DFT results

hydroxylated m-ZrO₂ (001) bearing 7.5 bridge-bonded OH groups per nm², recoil ejection of OH from the surface, kick along the outward normal to the group OH as a whole, which has 2 O-Zr bonds to the surface and whose O lies 0.48 Å below the highest atom, 1.07 nm² cell at 0 K, one trajectory after a recoil of 7.275 eV by r2SCAN molecular dynamics -> force on OH at 6.06 fs (positive back toward the surface) 2.88 eV/Å, force on OH at 12.74 fs (positive back toward the surface) 2.88 eV/Å, force on OH at 20.37 fs (positive back toward the surface) 2.15 eV/Å, force on OH at 27.59 fs (positive back toward the surface) 1.64 eV/Å, force on OH at 38.09 fs (positive back toward the surface) 1.15 eV/Å, force on OH at 49.99 fs (positive back toward the surface) 0.72 eV/Å